Computed values

| Formula | System | Method | Remark | Nearest-neighbour Mo–O distance, charge state +6 [Å] | Nearest-neighbour Mo–O distance, charge state +5 [Å] | Nearest-neighbour Mo–O distance, charge state +4 [Å] |
|---|---|---|---|---|---|---|
| rhombohedral perovskite LaAlO<sub>3</sub> | Mo in an interstitial position (Mo<sub>i</sub>) | r2SCAN | the guest may have taken a host atom's site | 1.81 | 1.89 | 1.95 |